DFT results

PET-OMat-S (machine-learned potential) gives Ta2Mo4CN5 (P3m1) (remark: without LO-TO splitting) a highest zone-center phonon frequency of 640 cm⁻¹. PBE+D3(BJ) gives InGaSeTe (R3m) ((0001) biaxial strain, ε = -1.2%) (remark: without LO-TO splitting) a highest zone-center phonon frequency of 254 cm⁻¹. vdW-DF-C09 gives a sheet of ZnI2 (remark: without LO-TO splitting) a highest zone-center phonon frequency of 238 cm⁻¹. Measurements on SbI3 (R-3) at ambient pressure find a highest zone-centre phonon of 177 cm⁻¹ (powder, Au mode, dispersed in Nujol, infrared absorption). PBE+D3(BJ) gives trigonal SbI3 (under 4 GPa) (remark: without LO-TO splitting) a highest zone-center phonon frequency of 180 cm⁻¹. MACE-MPA-0 (machine-learned potential) predicts that SmTiO2S (P4/mmm) (remark: without LO-TO splitting) has a highest zone-center phonon frequency of 419 cm⁻¹. PET-OMat-S (machine-learned potential) predicts that NbPO5 (P4/nmm) (remark: without LO-TO splitting) has a highest zone-center phonon frequency of 1129 cm⁻¹. SevenNet-l3i5 (machine-learned potential) predicts that TiSiC2 (P3m1) (remark: without LO-TO splitting) has a highest zone-center phonon frequency of 766 cm⁻¹. DFT-PBE gives titanium niobium nitride (Ti6NbN7) (R-3m) (remark: without LO-TO splitting) a highest zone-center phonon frequency of 582 cm⁻¹.